DFT results

- LiAlTe2 (lithium aluminum telluride) (P-3m1, No. 164): PET-MAD-S 1.6 (machine-learned potential) elastic stiffness coefficient c44 10.53 GPa, Poisson's ratio (Hill) 0.309, longitudinal wave velocity of the polycrystalline aggregate 3.495 km s⁻¹, transverse sound velocity v_t of the polycrystalline aggregate 1.837 km s⁻¹, Debye characteristic temperature from elastic data 211.0 K
- SrRu2BGe2 (P4/mmm, No. 123): PET-OMAD-S (machine-learned potential) elastic stiffness coefficient c44 66.89 GPa, Poisson's ratio (Hill) 0.204, longitudinal wave velocity of the polycrystalline aggregate 5.716 km s⁻¹, transverse sound velocity v_t of the polycrystalline aggregate 3.486 km s⁻¹, Debye characteristic temperature from elastic data 453.4 K
- Mg2CdZn3O6 (P3m1, No. 156): MACE-MPA-0 (machine-learned potential) elastic stiffness coefficient c44 56.10 GPa, Poisson's ratio (Hill) 0.319, longitudinal wave velocity of the polycrystalline aggregate 6.399 km s⁻¹, transverse sound velocity v_t of the polycrystalline aggregate 3.298 km s⁻¹, Debye characteristic temperature from elastic data 501.6 K
- LaIn2HgSi (I4mm): PET-OMat-S (machine-learned potential) elastic stiffness coefficient c44 4.72 GPa, Poisson's ratio (Hill) 0.401, longitudinal wave velocity of the polycrystalline aggregate 2.876 km s⁻¹, transverse sound velocity v_t of the polycrystalline aggregate 1.171 km s⁻¹, Debye characteristic temperature from elastic data 133.9 K